Computed values

Formula	System	Method	Remark	Core-level Zr 3d5/2 binding-energy shift (relative to the substrate's own line) [eV]
hydroxyl-covered monoclinic ZrO2(-111) with a bridging OH density of 4.5 × 10¹⁴ cm⁻²	surface Zr atom (bonded to 6 O, and to O of the adsorbate; 1.3 Å below the adsorbate-free surface's top heavy atom) beside the adsorbed product of the step O-Zr(NMe2)3* + H2O → O-Zr(NMe2)2(OH)* + HNMe2 (earlier: Zr(NMe2)4 binds at O-H and loses NMe2 as HNMe2), coverage 0.75 per nm²	HSE06 ΔSCF on r2SCAN+rVV10 geometries	its lab check passed, but had no case like this; the product may have lower forms; less sure for a transition metal in a compound	0.32